Simulation summary

Q: What does DFT (r2SCAN) give for tetragonal Zn8Zr (No. 139)?
A: The real relative permittivity (n² − k²) at 633 nm is -4.3 and the dielectric loss factor ε″ at 633 nm wavelength is 30.